DFT results

Calculations on monoclinic LuYO4 [Cm] with DFT-r2SCAN yield a shear modulus μ of 69 GPa and an elastic modulus of 181 GPa.
Calculations on Co16Pt13 [I-43m] with DFT-r2SCAN yield a largest atomic magnetic moment of 2.14 μB, a μ_0M of 1.14 T, an absolute DOS spin polarization at E_F of 72 % and an energy change from FM to the most stable non-FM ordering of 37 meV per magnetic atom.
With r2SCAN+rVV10, we obtain for tetragonal ordered InAs0.5P0.5 [I-42d] a formation energy per atom of -0.4 eV per atom.
Calculations on a (120) slab of tetragonal ordered Mg0.2Zn0.8Te [I-4] with DFT-r2SCAN yield a surface energy σ of 0.3 J m-2.
With DFT-r2SCAN, we obtain for orthorhombic Ge2Sb2S7 [Fdd2] a calculated band gap of 2.6 eV.
With DFT-r2SCAN, we obtain for cubic ordered Ta0.75Nb0.25C [Pm-3m] a net magnetization of 0.0 μB per atom.
Calculations on hexagonal Ga2Ni3Si [P6/mmm] with DFT-r2SCAN yield a calculated band gap of 0.0 eV.
Calculations on monoclinic iridium ditelluride (IrTe2) [P2/m] (wavelength: 1550, thickness: 10) with DFT-r2SCAN yield a lowest principal plasma energy of 1.45 eV, an intermediate-to-maximum principal plasma frequency ratio of 0.57, a reflectance R at λ = 1550 nm of 55 %, a LSPR quality factor −ε′/ε″ (λ = 1550 nm) of 0.00, a lightness L* of 76 and a colour coordinate a* of -2.
Calculations on tetragonal BiSrCs [P4/nmm] (temperature: 300) with DFT-r2SCAN yield a κ_L along the highest-κ direction at 300 K (r2SCAN, BTE) of 0.91 W/(m K), a κ_L (avg., isotopically pure, 300 K, r2SCAN-BTE) of 0.77 W/(m K), a τ_4ph⁻¹/τ_tot⁻¹ for heat-carrying modes (r2SCAN-BTE, T = 300 K) of 20.1 %, a r2SCAN BTE mean free path Λ_50 at 50% thermal conductivity accumulation at 300 K of 8.3 nm, an a-axis lattice thermal conductivity at 300 K (r2SCAN, phonon BTE) of 0.91 W/(m K) and a r2SCAN lattice thermal conductivity κ_L in the b direction at 300 K from the phonon Boltzmann equation of 0.91 W/(m K).
In experiments on Si (diamond, Fd-3m), the surface energy is 1.36 J/m² (single crystal, (100) face). With DFT-r2SCAN, we obtain for the (100) surface of type-II clathrate Si [Fd-3m] a surface energy σ of 1.2 J m-2.
With DFT-r2SCAN, we obtain for a (10-10) slab of hexagonal Ca2BaPN [P6_3/mmc] (remark: perhaps lowered by a distortion) a surface energy σ of 1.2 J m-2.
With DFT-r2SCAN, we obtain for trigonal Ga5Ni3Ge [P3m1] a B_0 of 124 GPa.
Calculations on orthorhombic CoRe3W [Amm2] with DFT-r2SCAN yield a shear modulus μ of 108 GPa and an elastic modulus of 293 GPa.
With DFT-r2SCAN, we obtain for the (20-1) surface of Ti2MoC2 [C2/m] a surface energy σ of 1.8 J m-2.
With DFT-r2SCAN, we obtain for K7GaSbP [C2/m] a net magnetization of 0.0 μB per atom.
With r2SCAN+rVV10, we obtain for orthorhombic InZnOF3 [Amm2] a B_0 of 126 GPa.
With DFT-r2SCAN, we obtain for rhombohedral V6SnO12 [R-3] a ⟨ε_2^inter⟩ (λ = 800–2500 nm) of 3.9, a mean absorption cross section per unit volume of a small sphere in water at wavelengths from 700 to 1350 nm of 5.5 μm² per μm³ and a mean absorption cross section per unit volume of a small sphere in water at wavelengths from 400 to 700 nm of 4.8 μm² per μm³.
Calculations on Ba7Bi6InO21 [R-3] with DFT-r2SCAN yield a polarised reflectance contrast ΔR at 633 nm of 2 points, a ⟨ε_2^inter⟩ (λ = 800–2500 nm) of 5.8, a mean absorption cross section per unit volume of a small sphere in water at wavelengths from 700 to 1350 nm of 32.4 μm² per μm³ and a mean absorption cross section per unit volume of a small sphere in water at wavelengths from 400 to 700 nm of 6.8 μm² per μm³.
Calculations on CuMnO3 [P-1] with r2SCAN+U yield a net magnetization of 0.4 μB per atom.
With r2SCAN+rVV10, we obtain for orthorhombic BeBaI4 [Pnma] a calculated band gap of 3.8 eV.
With r2SCAN with independent particles and G0W0's gap, where absorption reaches 1 per μm, we obtain for rhombohedral dysprosium(III) sulfide (Dy2S3) [R-3c] (remark: by direct transitions alone, 0.24 eV above the indirect gap) a photon energy at which the absorption coefficient reaches 1 μm⁻¹ of 4.32 eV.
With r2SCAN+D4, we obtain for Sb2Se [P-3m1] a formation energy per atom of -0.1 eV per atom.
With DFT-r2SCAN, we obtain for rhombohedral Co6Mn2Zr3GeSb4 [R3m] a B_0 of 141 GPa.
With derived from AMSET without the carriers' screening of phonons (r2SCAN's bands fitted to HSE06's, with spin-orbit coupling), and from the phonons' Boltzmann equation (r2SCAN+U), we obtain for tetragonal CuTlO [I4/m] a peak n-type ZT at 900 K with the lattice thermal conductivity scaled from 300 K of 1.03.